Simulation summary

[PBEsol on HSE06 geometries] 2H-AlN, Ca_Al-Ca_Al complex, charge 0, spin 1, about C1 symmetry, nucleus: Al with 4 N at 1.86 to 1.90 Å, 3.81 Å from the atom with the most spin (remark: the isotropic part lacks core polarization): ²⁷Al isotropic hyperfine coupling constant = -9.09 MHz, b(²⁷Al) = (A∥ − A_iso)/2 = 0.22 MHz
[HSE06] theta-Al2O3, Ga_Al-Hf_Al complex, charge 0, spin 1/2, on the Al site with 4 O at a mean 1.77 Å and the Al site with 6 O at a mean 1.93 Å, about C1 symmetry, nucleus: Al with 6 O at 1.80 to 2.01 Å, 4.42 Å from the atom with the most spin (remark: this charge is never the stable one; the isotropic part lacks core polarization): ²⁷Al isotropic hyperfine coupling constant = 33.0 MHz, b(²⁷Al) = (A∥ − A_iso)/2 = 1.80 MHz